DFT results

[r²SCAN] Ag₂Ba in #191: resistivity at 300 K = 14.4 μΩ cm